Computed values

r2SCAN+rVV10 run on amorphous Al2O3 with 7.2 OH per nm², reaction [C2H5O]* + HfCl4 → Cl* + [C2H5O]HfCl3 at a full inhibitor layer of ethanol (bound by EtOH + OH* → C2H5O* + H2O; 5.4 per nm²), less one molecule per cell,, 1.11 nm² cell (remark: not checked against measurements; one patch of a glass that a learned potential made; the slab has a lower form) finished: reaction energy from the separated reactants to the separated products = 0.19 eV
r2SCAN+rVV10//rev-vdW-DF2 run on the reaction NiCl2* + SiI3* → NiCl* + SiClI3* on Ni-terminated δ-Ni2Si(100) (axes b < a < c) (remark: this method puts whole depositions too far uphill) finished: energy change of the surface reaction, each species adsorbed on its own = 1.35 eV
PBE0-D3(BJ) on r2SCAN+rVV10 geometries run on phosphosilicate glass with one P to eight Si (modelled as Si32P4O74), reaction P-O + H2 → P-H + H-O of one molecule with one P-O bond, at one 1.58 Å bond picked for a low product, with the attacked P bonded to 4 O, and the leaving O to 1 P and 1 Si at an angle of 147° to the bond (remark: the same calculation in r2SCAN+rVV10 missed its lab check on reaction energies; the glass is a bond-switching model) finished: product-state energy with the free molecule plus empty glass as the zero of energy (negative = more stable) = -0.23 eV
r2SCAN+rVV10//rev-vdW-DF2 run on CCH2CHC* + O* → CCHCHC* + OH* on Ir(111) (remark: not checked against measurements) finished: energy change of the surface reaction, each species adsorbed on its own = 0.06 eV
r2SCAN+rVV10 run on bare TiN(100) surface, reaction Et2S → C2H5S* + C2H5* (Et2S = diethyl sulfide), 1.16 nm² cell (remark: not checked against measurements) finished: ΔEr for forming the adsorbed products from the non-interacting reactants, with the surface annealed = -1.66 eV
rev-vdW-DF2//r2SCAN+rVV10 run on bare Mo(110), reaction [O]* + MoO2Cl2 → Cl* + [O]MoO2Cl* at a full inhibitor layer of acetic acid (bound by AcOH → C2H3O* + O* + ½ H2; 3.9 per nm²), 1.54 nm² cell (remark: not checked against measurements) finished: reaction energy from the separated reactants to the adsorbed products = -1.24 eV, reaction energy from the separated reactants to the separated products = 3.74 eV
rev-vdW-DF2//r2SCAN+rVV10 run on bare Ru(0001), reaction HfCpCl3 → Hf(C5H5)Cl2* + Cl* (HfCpCl3 = trichloro(cyclopentadienyl)hafnium), 1.01 nm² cell (remark: not checked against measurements) finished: reaction energy from the separated reactants to the adsorbed products = -2.68 eV
ωB97M-V//r2SCAN+rVV10 run on α-cristobalite SiO2(101) with 4.9 single Si-OH groups per nm², reaction O-Sn(NMe2)3* + O → O-Sn(NMe2)2(NMeCH2)* + OH (hydrogen abstraction by a radical; following O-H* + Sn(NMe2)4 → O-Sn(NMe2)3* + HNMe2; the grafted Sn is bonded to one O of the surface), 1.63 nm² cell (remark: not checked against measurements; other bonds change too) finished: reaction energy from separated reactants to separated products = -0.77 eV
rev-vdW-DF2//r2SCAN+rVV10 run on F-covered Re(0001) (1.0 F atoms per nm² on the terrace), etch step *Re + *F → ReF(g) (the Re is an adatom, and takes F from the terrace), 1.05 nm² cell (remark: not checked against measurements) finished: ΔE to the adsorbed final state, prior to desorption = -1.04 eV
optB88-vdW//rev-vdW-DF2 run on CH3CH2CH3* → CH3CHCH3* + H* on the Al-terminated Al3Ti(110) surface (remark: not checked against measurements) finished: energy change of the surface reaction, each species adsorbed on its own = 0.54 eV
rev-vdW-DF2 on r2SCAN+rVV10 geometries run on amorphous SiBCN with 8% H (modelled as Si28B24N54C8H10), reaction Si-C + H2O → Si-OH + H-C of one molecule with one Si-C bond, at one 1.81 Å bond picked as typical, with the attacked Si bonded to 2 N and 2 C, and the leaving C to 2 B and 2 Si at angles of 81°, 104° and 132° to the bond (remark: the same calculation in r2SCAN+rVV10 missed its lab check on reaction energies; the glass is a bond-switching model; other bonds change too; this glass's gap and easiest reactions may be those of defects; the attacked bond doesn't fully break) finished: product-state energy with the free molecule plus empty glass as the zero of energy (negative = more stable) = 2.18 eV
rev-vdW-DF2 run on BBB* → B2* + B* on the Al-terminated RuAl(100) surface (remark: not checked against measurements) finished: energy change of the surface reaction, each species adsorbed on its own = 1.85 eV